We ran transition-state theory with Eckart tunneling on PBE0-D3(BJ)//ωB97X-D3(BJ) on the gas-phase abstraction reaction of IrH(CO)4 with OH to give Ir(CO)4 and H2O (remark: not checked against measurements; overstated, as the saddle lies below the reactants; strong spin-orbit coupling is left out) and found that its base-10 logarithm of the limiting high-pressure rate constant k∞ in cm³ molecule⁻¹ s⁻¹ at 100 °C is -10.9, its base-10 logarithm of the limiting high-pressure rate constant k∞ in cm³ molecule⁻¹ s⁻¹ at 200 °C is -11.1, its base-10 logarithm of the limiting high-pressure rate constant k∞ in cm³ molecule⁻¹ s⁻¹ at 300 °C is -11.2 and its base-10 logarithm of the limiting high-pressure rate constant k∞ in cm³ molecule⁻¹ s⁻¹ at 400 °C is -11.2.
When the gas-phase formation of GeH3CH3 and AlH(CH3)2 from GeH4 and Al(CH3)3 via ligand exchange is calculated with transition-state theory with Eckart tunneling on PBE0-D3(BJ)//ωB97X-D3(BJ) (remark: not checked against measurements), the base-10 logarithm of the limiting high-pressure rate constant k∞ in cm³ molecule⁻¹ s⁻¹ at 100 °C is -28.2, the base-10 logarithm of the limiting high-pressure rate constant k∞ in cm³ molecule⁻¹ s⁻¹ at 200 °C is -25.0, the base-10 logarithm of the limiting high-pressure rate constant k∞ in cm³ molecule⁻¹ s⁻¹ at 300 °C is -22.9 and the base-10 logarithm of the limiting high-pressure rate constant k∞ in cm³ molecule⁻¹ s⁻¹ at 400 °C is -21.4.